Simulation summary

r2SCAN+rVV10 predicts that a bilayer of GaSe-type GaInS2 (S-In-Ga-S from the bottom) on SnS2 sliding from AbC AbbA to AbC BccB stacking (stacking order: bottom → top, anions: uppercase, in-plane lattices: strained to match) (remark: not checked against measurements; the shear stress is rough) has a peak interlayer shear stress (out of AbC BccB stacking) of 308 MPa.
optB86b-vdW predicts that a stack of two antiparallel PtS2 monolayers slipping from the AbC AcB to the AbC BaC stacking sequence (ε_biaxial = -4%, registry given bottom first, anions in caps) (remark: not checked against measurements) has a critical shear stress for interlayer sliding of 477 MPa.
LDA gives a bilayer of GaSe-type GaInS2 (S-Ga-In-S from the bottom) on ZrS2 sliding from AbC AccA to AbC BaaB stacking (sites lettered from the bottom, anions in capitals, strained to a common lattice) (remark: not checked against measurements) a max. interlayer shear stress leaving AbC AccA stacking of 404 MPa.
LDA gives a parallel bilayer of GaSe-type AlS on HfS2 sliding from AbC AbbA to AbC BccB stacking (stacking order: bottom → top, anions: uppercase, in-plane lattices: strained to match) (remark: not checked against measurements) a peak interlayer shear stress (out of AbC AbbA stacking) of 445 MPa.